We ran TASK on interstitial O near the interface of Al2O3 on cation-terminated In0.5Ga0.5As(001) (5.8 Å into the amorphous Al2O3 from interface 1, the upper cation-terminated (001) face of In0.5Ga0.5As against Al2O3, bonded to 2 Al + 1 O at charge 0, bonded to 3 Al at charge -2) (remark: one site in one model; one charge is only metastable; includes a wider rearrangement of the stack; not converged with the cell's size; the same calculation in HSE06 missed its lab check) and found that its Fermi level position above the In0.5Ga0.5As VBM where the stable charge state changes between 0 and -2 is -1.42 eV.